Calculated properties

Within r2SCAN, Zr2Pt2AlBi (No. 122) is found to have an ab-plane hole mass of 1.6 mₑ and an effective mass of holes in the c direction of 2.4 mₑ.

RbH5 (No. 12) was studied in r2SCAN, where its hole eff. mass (6° from [10−1]) equals 0.49 mₑ, its hole effective mass along the b axis equals 2.5 mₑ and its hole eff. mass (24° from [101]) equals 5.8 mₑ.

Cu2MnSnTe2S2 (C2) was studied in r2SCAN, where its hole mass 10° off the a-axis equals 0.41 mₑ, its hole effective mass along the b axis equals 0.93 mₑ and its effective mass of holes at 10° to the ab-plane normal equals 4.1 mₑ.

BaSrSeF2 (No. 99) was studied in r2SCAN+rVV10, where its ab-plane hole mass equals 0.86 mₑ.

MgGaF5 (C2221) was studied in r2SCAN, where its effective mass of holes in the c direction equals 8.0 mₑ, its m*h,a equals 16 mₑ and its hole effective mass along the b axis equals 42 mₑ.

CoAl4B2O10 (No. 14) was studied in r2SCAN+U, where its hole effective mass along the b axis equals 7.8 mₑ, its valence-band hole effective mass at an angle of 9° to the reciprocal axis a* equals 8.8 mₑ and its hole effective mass at 9 degrees from the crystallographic c direction equals 13 mₑ.

Within r2SCAN, ordered LiVSe1.5S0.5 (No. 156) is found to have an ab-plane hole mass of 1.7 mₑ.

Within r2SCAN, Sc6CrO12 (R-3) is found to have an ab-plane hole mass of 4.3 mₑ and an effective mass of holes in the c direction of 2.3 mₑ.

SrCu2O3 (No. 65) was studied in r2SCAN, where its m*h,a equals 0.63 mₑ and its hole effective mass along the b axis equals 1.4 mₑ.

Within r2SCAN+U, MgV3O(PO4)3 (No. 4) is found to have a hole effective mass along the b axis of 4.8 mₑ and a hole mass 4° off the a-axis of 46 mₑ.

Cs3Ag2UBr9 (No. 164) was studied in r2SCAN+U, where its ab-plane hole mass equals 2.2 mₑ and its effective mass of holes in the c direction equals 5.7 mₑ.

Na3Cr3GeO8 (No. 166) was studied in r2SCAN+U, where its ab-plane hole mass equals 4.5 mₑ and its effective mass of holes in the c direction equals 10 mₑ.

Rb2PrTmS4 (No. 10) was studied in r2SCAN+rVV10, where its m*h,a equals 0.64 mₑ, its hole effective mass along the b axis equals 0.67 mₑ and its out-of-plane hole effective mass (⊥ ab) equals 3.9 mₑ.

Within r2SCAN+U, Sr2YCu2NiO7 (Ima2) is found to have a hole effective mass along the b axis of 0.40 mₑ and an effective mass of holes in the c direction of 0.49 mₑ.

Cs2PbCl2F2 (No. 139) was studied in r2SCAN+rVV10, where its ab-plane hole mass equals 0.50 mₑ.

Co(IO3)2 (No. 4) was studied in r2SCAN, where its valence-band hole effective mass at an angle of 2° to the reciprocal axis a* equals 8.2 mₑ, its hole effective mass at 2 degrees from the crystallographic c direction equals 25 mₑ and its hole effective mass along the b axis equals 25 mₑ.